{"compound": "solid SnF₄", "space_group": "I4/mmm", "system": "etch reaction SnF4(s) + 2 PMe3(g) → SnF4(PMe3)2(g)", "method": "ωB97M-V//r2SCAN+rVV10", "remark": "only r2SCAN+rVV10 has a lab check's verdict", "overall reaction energy, normalized per atom removed [eV]": -0.50}
{"compound": "zircon-type O₄SiZr", "system": "Vac_Zr center, charge +1, spin 1/2, about C1 symmetry, nucleus: Zr with 8 O at 2.00 to 2.38 Å, 2.38 Å from the atom with the most spin", "method": "PBEsol on HSE06 geometries", "remark": "the state is in doubt; the isotropic part lacks core polarization", "⁹¹Zr anisotropic hyperfine coupling constant b (A∥ = a + 2b) [MHz]": 0.35}